DFT results

a test of r2SCAN+U's magnetic order (no splitting calculated) gives CoSr2O2Cl2 in I4/mmm, No. 139 a mean altermagnetic splitting in HSE06 of 0.000 eV. a study of an altermagnet's splitting in HSE06 (with r2SCAN's k-mesh correction) predicts that Li2Fe3RuO8 in Cc (remark: from a coarse k-mesh) has a mean altermagnetic splitting in HSE06 of 0.064 eV. a test of r2SCAN's magnetic order (no splitting calculated) predicts that ScCrO4H2 in Cc, No. 9 has a mean altermagnetic splitting in HSE06 of 0.000 eV. a test of r2SCAN+U's magnetic order (no splitting calculated) gives FeMnF6 in P-1, No. 2 a mean altermagnetic splitting in HSE06 of 0.000 eV. a study of an altermagnet's splitting in HSE06 (with PBEsol's k-mesh correction) predicts that CuBaO2 in Pnma, No. 62 (remark: from a coarse k-mesh) has a mean altermagnetic splitting in HSE06 of 0.004 eV. a study of an altermagnet's splitting in HSE06 (with r2SCAN+U's k-mesh correction) predicts that FeOsO4 in I41md (remark: from a coarse k-mesh) has a mean altermagnetic splitting in HSE06 of 0.167 eV. a study of an altermagnet's splitting in HSE06 (with r2SCAN's k-mesh correction) gives AgMn2LiAs2 in P4_222, No. 93 (remark: from a coarse k-mesh) a mean altermagnetic splitting in HSE06 of 0.102 eV. a study of an altermagnet's splitting in HSE06 (with r2SCAN's k-mesh correction) predicts that AgMn2LiSb2 in P4_222, No. 93 (remark: from a coarse k-mesh) has a mean altermagnetic splitting in HSE06 of 0.074 eV. a test of r2SCAN+U+rVV10's magnetic order (no splitting calculated) predicts that CdCl2-type NiCl2 has a mean altermagnetic splitting in HSE06 of 0.000 eV. a test of r2SCAN+U's magnetic order (no splitting calculated) gives MoCrO4 in I4_1md, No. 109 a mean altermagnetic splitting in HSE06 of 0.000 eV. a test of r2SCAN+rVV10's magnetic order (no splitting calculated) gives alpha-MnSe a mean altermagnetic splitting in HSE06 of 0.000 eV. a test of r2SCAN's magnetic order (no splitting calculated) gives CoCaOS in P6_3mc, No. 186 a mean altermagnetic splitting in HSE06 of 0.000 eV. a study of an altermagnet's splitting in HSE06 (with r2SCAN+rVV10's k-mesh correction) gives CsCrBr2Cl in Pbcn (remark: from a coarse k-mesh) a mean altermagnetic splitting in HSE06 of 0.002 eV. a test of r2SCAN+U's magnetic order (no splitting calculated) gives CoCrO5P in C2/m, No. 12 a mean altermagnetic splitting in HSE06 of 0.000 eV. a test of r2SCAN's magnetic order (no splitting calculated) predicts that MnKH3 in P6_3/mmc, No. 194 has a mean altermagnetic splitting in HSE06 of 0.000 eV. a test of r2SCAN+U's magnetic order (no splitting calculated) gives WScBa2O6 in R-3m, No. 166 a mean altermagnetic splitting in HSE06 of 0.000 eV. a test of r2SCAN+U+rVV10's magnetic order (no splitting calculated) predicts that Co2(PO4)F in C2/c has a mean altermagnetic splitting in HSE06 of 0.000 eV. a test of r2SCAN+U's magnetic order (no splitting calculated) gives ZnFe3O10P2 in P2_1/c, No. 14 a mean altermagnetic splitting in HSE06 of 0.000 eV. a test of r2SCAN+U's magnetic order (no splitting calculated) gives ScFe2F9 in P-3m1, No. 164 a mean altermagnetic splitting in HSE06 of 0.000 eV. a test of r2SCAN's magnetic order (no splitting calculated) gives ZnCr2O4 in Fd-3m a mean altermagnetic splitting in HSE06 of 0.000 eV. a study of an altermagnet's splitting in HSE06 (with r2SCAN's k-mesh correction) gives Co2ClF5 in C2, No. 5 a mean altermagnetic splitting in HSE06 of 0.083 eV. a test of r2SCAN+U's magnetic order (no splitting calculated) gives MnK2Cl6 in Fm-3m, No. 225 a mean altermagnetic splitting in HSE06 of 0.000 eV. a test of r2SCAN+rVV10's magnetic order (no splitting calculated) gives TiCrF5 in C2/c, No. 15 a mean altermagnetic splitting in HSE06 of 0.000 eV. a test of r2SCAN's magnetic order (no splitting calculated) predicts that OsLi2O4 in I4_1md, No. 109 has a mean altermagnetic splitting in HSE06 of 0.000 eV.